* Ru (P63/mmc), Mn on Ru's site at the prismatic ⟨a⟩ edge dislocation, Burgers vector 1/3⟨11-20⟩, line along [0001], glide plane (1-100), one defect per 8.5 Å of line: PBEsol Mn nearest-neighbour distance in bulk 2.6 Å, Löwdin partial charge of Mn in bulk material 0.34 e, Hirshfeld magnetic moment of Mn in the bulk 0.48 μ_B
* reaction Ti(CH3)2Cp2* → Ti(cyclo[CCHCHCHCH])(CH3)2(Cp)* + H* on Si-terminated C54-TiSi2(111) precovered with 17.6 Ti per nm², 1.82 nm² cell: RPBE//rev-vdW-DF2 (remark: the program warned about an electronic state; it may split as it lands; the barrier may be too low, as DFT didn't follow the whole path) activation energy from the adsorbed reactant 0.11 eV
* clean TiN(100), MoCl5 adsorbed on a full inhibitor layer of butyltrihydroxysilane (bound by Si(nBu)(OH)3 → SiC4H11O3* + ½ H2; 5.6 per nm²), less one molecule per cell,, 1.78 nm² cell: r2SCAN+rVV10 (remark: the adsorbed precursor is ionized, so this holds only at about one per cell) shortest chlorine–hydrogen distance, from the molecule to an inhibitor 2.67 Å, Mo height of the precursor above the pristine layer's top heavy atom 1.4 Å, sum of the Bader net atomic charges over the adsorbed molecule -0.66 e
* 2H-S2W (P6_3/mmc), H interstitial (H_{i}), 2H polytype, at the measured lattice, charge +1, D3h symmetry: PBEsol average H–W bond length over 3 bonds to the defect H 1.851 Å
* single Ru atom adsorbed on monolayer 1T-SnS2, unreacted with the surface: rev-vdW-DF2 (remark: the same calculation in r2SCAN+rVV10 missed its lab check) adatom adsorption energy vs. free atom, sign chosen so that positive means bound 5.66 eV
* product complex of the gas-phase protolysis Rh(C2H4)2Cp + N2H4 → Rh(NH2NH)(C2H4)2 + CpH, singlet: r2SCAN-D4//ωB97X-D3(BJ) (remark: not checked against measurements) enthalpy change from the free reactants at 298 K 38.1 kJ mol⁻¹
* clean ruthenium (0001) versus OH-terminated amorphous Al2O3 (7.2 OH/nm²), initial uptake of tricarbonyl(trimethylenemethane)ruthenium after the inhibitor 3-hexyne (100 Pa; a layer with a one-molecule gap in each cell wherever it stays), precursor at 10 Pa: transition-state theory on r2SCAN+rVV10 (no better than guessing on published processes) (remark: this method missed its lab check on sticking probabilities; first steps on ideal surfaces, not a film's selectivity; one patch of a glass that a learned potential made; the limits are for a further step that takes 1 s or no time; the slab has a lower form; this approach missed its lab check on selectivity; uptake on Ru(0001) is rough) lower bound on the orders of magnitude by which uptake is faster on Ru(0001) than on Al2O3 at 150 °C -3.8, lower bound on the orders of magnitude by which uptake is faster on Ru(0001) than on Al2O3 at 250 °C -2.9, lower bound on the orders of magnitude by which uptake is faster on Ru(0001) than on Al2O3 at 350 °C -2.3, maximum log10 ratio of uptake rates, Ru(0001) over Al2O3, at 150 °C (upper bound) -1.5, maximum log10 ratio of uptake rates, Ru(0001) over Al2O3, at 250 °C (upper bound) -1.0, maximum log10 ratio of uptake rates, Ru(0001) over Al2O3, at 350 °C (upper bound) 0.7
* clean W(110) surface after uptake of 10.6 Cl atoms/nm², 0.85 nm² cell: r2SCAN+rVV10 average Bader charge, before surface modification, on surface W atoms that receive 2 added Cl -0.07 e, Q_Bader (mean, after modification) of surface W bonded to 2 added Cl 0.37 e, ⟨d(W–W)⟩ of the intact back bonds before modification for surface W bonded to 2 of the added Cl atoms 2.717 Å, mean W–W back-bond length after modification, intact back bonds of surface W bonded to 2 added Cl 2.726 Å